amorphous GaZnO_x (Ga/Zn = 1/2), O atom (bonded to 3 Zn; 2.81 Å from the defect) at an O vacancy holding one H (charge -1; as H on metal; the missing O was bonded to 1 Ga and 3 Zn; nearest metals Zn at 1.5 Å, Zn at 1.6 Å, Zn at 1.8 Å, Zn at 2.0 Å and Zn at 3.3 Å) by LAK on r2SCAN geometries (remark: such values missed their lab check; a learned potential made the glass; metals trap two of the electrons, and in HSE06 such forms are almost never as stable as charge +1) -> ¹⁷O NMR quadrupolar coupling parameter C_Q 3.98 MHz
amorphous In-Ga-Zn oxide (In:Ga:Zn = 1:3:2), O atom (bonded to 2 Ga and 1 Zn; 3.62 Å from the defect) (the higher in coupling of 2 such) at interstitial H (charge -1; as a hydroxyl; nearest metals Ga at 2.4 Å, Zn at 2.6 Å, In at 2.9 Å, Zn at 3.0 Å and Zn at 3.0 Å) by LAK on r2SCAN geometries (remark: such values missed their lab check; a learned potential made the glass; metals trap two of the electrons, and in HSE06 such forms are almost never as stable as charge +1; includes a lasting rearrangement of the glass) -> ¹⁷O NMR quadrupolar coupling parameter C_Q 5.45 MHz
amorphous InGaO_x (In/Ga = 2/1), O atom (bonded to 2 In and 1 Ga at 1.84 to 2.13 Å), sample 2, generated by quenching, no defect introduced by r2SCAN with semicore states (remark: such values missed their lab check; a learned potential made the glass) -> ¹⁷O NMR quadrupolar coupling parameter C_Q 3.73 MHz
amorphous multicomponent oxide with In, Ga and Zn cations in a mole ratio of 10:1:1, O atom (bonded to 2 In and 1 Zn; 3.00 Å from the defect) at interstitial H (charge -1; as a hydroxyl; nearest metals Zn at 2.3 Å, Ga at 2.4 Å, In at 2.6 Å, In at 2.6 Å and In at 2.9 Å) by HSE06 on r2SCAN geometries (remark: such values missed their lab check; a learned potential made the glass; it may ionize in a larger cell; metals trap two of the electrons, and in HSE06 such forms are almost never as stable as charge +1; includes a lasting rearrangement of the glass) -> ¹⁷O NMR quadrupolar coupling parameter C_Q 5.20 MHz
a-InGaZnO4 at a low density of 4.75 g/cm³, O atom (bonded to 3 In; 3.32 Å from the defect) at interstitial H (charge -1; as H on metal; nearest metals Ga at 1.6 Å, In at 2.9 Å, Zn at 2.9 Å, In at 3.1 Å and Zn at 3.1 Å) by DFT (r2SCAN) (remark: such values missed their lab check; a learned potential made the glass; the structure isn't a minimum in HSE06; usually not the lowest form at this charge; includes a lasting rearrangement of the glass) -> ¹⁷O NMR quadrupolar coupling parameter C_Q 2.88 MHz, EFG tensor asymmetry 0.78
amorphous multicomponent oxide with In, Ga and Zn cations in a mole ratio of 3:2:1, O atom (bonded to 3 In and 1 Zn; 3.55 Å from the defect) at interstitial H (charge -1; as a hydroxyl; nearest metals Ga at 2.4 Å, Zn at 2.6 Å, In at 2.7 Å, Ga at 2.8 Å and In at 2.9 Å) by DFT (r2SCAN) (remark: such values missed their lab check; a learned potential made the glass; it may ionize in a larger cell; metals trap two of the electrons, and in HSE06 such forms are almost never as stable as charge +1) -> ¹⁷O NMR quadrupolar coupling parameter C_Q 3.06 MHz, EFG tensor asymmetry 0.40
amorphous multicomponent oxide with In, Ga and Zn cations in a mole ratio of 5:1:3, O atom (bonded to 2 Ga and 1 Zn at 1.82 to 2.05 Å), sample 2, generated by quenching, no defect introduced by LAK on r2SCAN geometries (remark: such values missed their lab check; a learned potential made the glass) -> ¹⁷O NMR quadrupolar coupling parameter C_Q 5.38 MHz
amorphous InGaO_x (In/Ga = 3/1), O atom (bonded to 2 In and 1 Ga; 2.72 Å from the defect) at interstitial H (charge +1; as a hydroxyl; nearest metals In at 2.8 Å, Ga at 2.9 Å, In at 2.9 Å, In at 3.1 Å and In at 3.1 Å) by HSE06 on r2SCAN geometries (remark: such values missed their lab check; a learned potential made the glass; includes a lasting rearrangement of the glass) -> ¹⁷O NMR quadrupolar coupling parameter C_Q 5.03 MHz
amorphous multicomponent oxide with In, Ga and Zn cations in a mole ratio of 1:1:2, O atom (bonded to 2 In and 2 Zn at 1.94 to 2.07 Å), sample 4, generated by quenching, no defect introduced by HSE06 on r2SCAN geometries (remark: such values missed their lab check; a learned potential made the glass) -> ¹⁷O NMR quadrupolar coupling parameter C_Q -1.65 MHz
amorphous InZnO_x (In/Zn = 5/1), O atom (bonded to 2 In and 1 Zn; to 3 In and 1 Zn without the defect; 2.82 Å from the defect) at interstitial H (charge -1; as H on metal; nearest metals Zn at 1.6 Å, In at 1.9 Å, In at 2.9 Å, Zn at 3.1 Å and In at 3.5 Å) by HSE06 on r2SCAN geometries (remark: such values missed their lab check; a learned potential made the glass; usually not the lowest form at this charge) -> ¹⁷O NMR quadrupolar coupling parameter C_Q 3.92 MHz
amorphous multicomponent oxide with In, Ga and Zn cations in a mole ratio of 2:1:2, O atom (bonded to 1 Ga and 3 Zn; 3.85 Å from the defect) at an O vacancy holding one H (charge -1; as H on metal; the missing O was bonded to 1 In, 1 Ga and 1 Zn; nearest metals Ga at 1.8 Å, Zn at 2.0 Å, In at 2.5 Å, Zn at 3.0 Å and Zn at 3.3 Å) by HSE06 on r2SCAN geometries (remark: such values missed their lab check; a learned potential made the glass; it may ionize in a larger cell; metals trap two of the electrons, and in HSE06 such forms are almost never as stable as charge +1; includes a lasting rearrangement of the glass) -> ¹⁷O NMR quadrupolar coupling parameter C_Q 2.84 MHz
amorphous InGaO_x (In/Ga = 1/5), O atom (bonded to 3 Ga; 2.52 Å from the defect) at an O vacancy holding two H (charge +2; as one H on metal and a hydroxyl; the missing O was bonded to 3 Ga; nearest metals Ga at 2.0 Å, Ga at 2.2 Å, Ga at 2.6 Å, Ga at 3.2 Å and Ga at 3.4 Å) by LAK on r2SCAN geometries (remark: such values missed their lab check; a learned potential made the glass) -> ¹⁷O NMR quadrupolar coupling parameter C_Q 5.39 MHz
amorphous multicomponent oxide with In, Ga and Zn cations in a mole ratio of 2:1:1, O atom (bonded to 2 In and 1 Ga; 2.76 Å from the defect) at interstitial H (charge -1; as H on metal; nearest metals Zn at 1.7 Å, In at 2.0 Å, Ga at 2.7 Å, In at 3.2 Å and In at 3.3 Å) by DFT (r2SCAN) (remark: such values missed their lab check; a learned potential made the glass; usually not the lowest form at this charge) -> ¹⁷O NMR quadrupolar coupling parameter C_Q 4.79 MHz, EFG tensor asymmetry 0.67
amorphous In-Ga oxide (In:Ga = 1:1), O atom (bonded to 1 In and 2 Ga; 3.10 Å from the defect) at an O vacancy holding two H (charge 0; as two H on metals; the missing O was bonded to 1 In and 2 Ga; nearest metals Ga at 1.8 Å, In at 2.1 Å, Ga at 2.9 Å, Ga at 3.0 Å and Ga at 3.3 Å) by HSE06 on r2SCAN geometries (remark: such values missed their lab check; a learned potential made the glass; includes a lasting rearrangement of the glass) -> ¹⁷O NMR quadrupolar coupling parameter C_Q 5.94 MHz
amorphous InZnO_x (In/Zn = 2/1), O atom (bonded to 2 In and 1 Zn; to 3 In and 1 Zn without the defect; 3.06 Å from the defect) at interstitial H (charge -1; as a hydroxyl; nearest metals Zn at 2.5 Å, Zn at 2.6 Å, In at 2.6 Å, In at 2.6 Å and In at 2.8 Å) by HSE06 on r2SCAN geometries (remark: such values missed their lab check; a learned potential made the glass; it may ionize in a larger cell; metals trap two of the electrons, and in HSE06 such forms are almost never as stable as charge +1; includes a lasting rearrangement of the glass) -> ¹⁷O NMR quadrupolar coupling parameter C_Q 2.79 MHz
amorphous multicomponent oxide with In, Ga and Zn cations in a mole ratio of 4:2:3, O atom (bonded to 1 In and 2 Zn at 1.89 to 2.13 Å), sample 3, generated by quenching, no defect introduced by LAK on r2SCAN geometries (remark: such values missed their lab check; a learned potential made the glass) -> ¹⁷O NMR quadrupolar coupling parameter C_Q 5.19 MHz
Ga2O3 with an amorphous structure, O atom (bonded to 3 Ga; 3.81 Å from the defect) at an O vacancy holding one H (charge -1; as H on metal; the missing O was bonded to 4 Ga; nearest metals Ga at 1.9 Å, Ga at 2.1 Å, Ga at 2.2 Å, Ga at 2.3 Å and Ga at 3.2 Å) by DFT (r2SCAN) (remark: such values missed their lab check; a learned potential made the glass; metals trap two of the electrons, and in HSE06 such forms are almost never as stable as charge +1) -> ¹⁷O NMR quadrupolar coupling parameter C_Q 5.95 MHz, EFG tensor asymmetry 0.35
amorphous multicomponent oxide with In, Ga and Zn cations in a mole ratio of 4:1:1, O atom (bonded to 4 In at 2.10 to 2.33 Å), sample 2, generated by quenching, no defect introduced by DFT (r2SCAN) (remark: such values missed their lab check; a learned potential made the glass; the sign means little, as η is near 1) -> ¹⁷O NMR quadrupolar coupling parameter C_Q 2.30 MHz, EFG tensor asymmetry 0.92
amorphous In-Ga-Zn oxide (In:Ga:Zn = 2:1:3), O atom (bonded to 2 In and 2 Zn; 3.22 Å from the defect) at an O vacancy (charge 0; the missing O was bonded to 2 In and 1 Zn; nearest metals Zn at 1.7 Å, In at 1.9 Å, In at 2.1 Å, In at 3.3 Å and Zn at 3.5 Å) by DFT (r2SCAN) (remark: such values missed their lab check; a learned potential made the glass; it may ionize in a larger cell) -> ¹⁷O NMR quadrupolar coupling parameter C_Q -1.83 MHz, EFG tensor asymmetry 0.60
amorphous multicomponent oxide with In, Ga and Zn cations in a mole ratio of 1:2:1, O atom (bonded to 2 In, 1 Ga and 1 Zn; 3.95 Å from the defect) at interstitial H (charge -1; as a hydroxyl; nearest metals Zn at 2.3 Å, Ga at 2.4 Å, Zn at 2.9 Å, In at 2.9 Å and Ga at 3.0 Å) by LAK on r2SCAN geometries (remark: such values missed their lab check; a learned potential made the glass; metals trap two of the electrons, and in HSE06 such forms are almost never as stable as charge +1; includes a lasting rearrangement of the glass) -> ¹⁷O NMR quadrupolar coupling parameter C_Q 3.13 MHz
amorphous In-Ga oxide (In:Ga = 1:2), O atom (neighbours Ga at 1.88 Å (which has 5 O), Ga at 2.02 Å (6 O), In at 2.17 Å (6 O), In at 2.33 Å (6 O); 2.68 Å from the defect) at an O vacancy (charge +2; the missing O was bonded to 1 In and 2 Ga; nearest metals Ga at 2.1 Å, In at 2.1 Å, Ga at 2.2 Å, Ga at 2.6 Å and Ga at 3.4 Å) by HSE06 on r2SCAN geometries (remark: such values missed their lab check; a learned potential made the glass; includes a lasting rearrangement of the glass) -> ¹⁷O NMR quadrupolar coupling parameter C_Q 0.49 MHz, EFG tensor asymmetry 0.36
amorphous multicomponent oxide with In, Ga and Zn cations in a mole ratio of 1:3:6, O atom (bonded to 1 Ga and 3 Zn; 3.01 Å from the defect) at interstitial H (charge -1; as H on metal; nearest metals Zn at 1.6 Å, Zn at 1.7 Å, Zn at 2.7 Å, Zn at 3.0 Å and Zn at 3.0 Å) by HSE06 on r2SCAN geometries (remark: such values missed their lab check; a learned potential made the glass; usually not the lowest form at this charge) -> ¹⁷O NMR quadrupolar coupling parameter C_Q -2.85 MHz
amorphous InZnO_x (In/Zn = 1/2), O atom (bonded to 2 In and 2 Zn; 3.88 Å from the defect) at interstitial H (charge -1; as a hydroxyl; nearest metals Zn at 2.4 Å, Zn at 2.5 Å, In at 2.6 Å, In at 2.6 Å and In at 2.8 Å) by HSE06 on r2SCAN geometries (remark: such values missed their lab check; a learned potential made the glass; it may ionize in a larger cell; metals trap two of the electrons, and in HSE06 such forms are almost never as stable as charge +1; includes a lasting rearrangement of the glass) -> ¹⁷O NMR quadrupolar coupling parameter C_Q -1.38 MHz
amorphous In-Zn oxide (In:Zn = 1:3), O atom (bonded to 1 In and 3 Zn; 2.97 Å from the defect) at interstitial H (charge +1; as a hydroxyl; nearest metals Zn at 2.3 Å, Zn at 2.4 Å, Zn at 2.4 Å, Zn at 2.6 Å and Zn at 2.6 Å) by HSE06 on r2SCAN geometries (remark: such values missed their lab check; a learned potential made the glass) -> ¹⁷O NMR quadrupolar coupling parameter C_Q 3.57 MHz